rhombohedral Sc4PtPd2Zn (R-3m, No. 166) was studied in MACE-MPA-0 (machine-learned potential), where its volume per atom equals 18 Å³ per atom. trigonal SrSbAsO6 (P-31c, No. 163) was studied in HSEsol (remark: doubtful: it includes the strain energy of another functional's geometry), where its relative energy E_rel (reference: P312 ordering) equals -1.619 meV/atom.